[r²SCAN+U+rVV10] TlVAsI6 (space group P312): absolute local spin moment on V including SOC = 2.66 μ_B
[DFT (r2SCAN)] orthorhombic Mg₂Pd₅Cu (space group Pbam, no. 55): average volume per atom = 14.8 Å³ per atom
[DFT (r2SCAN)] Y3IrAu2In3 (space group P-62m): reflectance trough wavelength = 410 nm, reflectance at the dip minimum = 40 %
[DFT (r2SCAN)] Ir9In5B4 (space group P-62m) (remark: metallic, and in good metals electrons carry most of the heat): ratio of bulk modulus to shear modulus = 2.27, speed of longitudinal sound waves = 4.73 km s⁻¹, transverse sound velocity = 2.49 km s⁻¹, average sound speed v_avg = 2.78 km s⁻¹, Debye temperature = 332 K, minimum lattice thermal conductivity = 0.87 W/(m K)
[r²SCAN+SOC] orthorhombic Cs₆H₄S (space group Cmcm, no. 63): VB spin splitting = 0.00 meV, VB spin-splitting coefficient α = 0.00 eV Å, SOC-induced conduction-band spin splitting = 0.00 meV, spin-splitting coefficient α for conduction electrons = 0.00 eV Å
[DFT (r2SCAN)] tetragonal CaFeSi (space group P4/nmm, no. 129): average Bader charge of Ca = 1.33 e, average Bader charge of Fe = -0.03 e, average Bader charge of Si = -1.30 e
[DFT (r2SCAN)] cubic NbSBr (space group F4̄3m, no. 216): electron effective mass mn* (density of states) = 3.8 m0, NC (300 K) = 1.8e+20 cm^-3, ΔE to next CB (same spin) = 0.17 eV, absolute energy difference between the majority- and minority-spin conduction band edges = 0.22 eV, effective mass (holes) = 8.6 m0, density of states effective mass of holes = 10 m0
[DFT (r2SCAN)] tetragonal Ta₈Pt (space group I4/mmm, no. 139): bulk modulus B = 219 GPa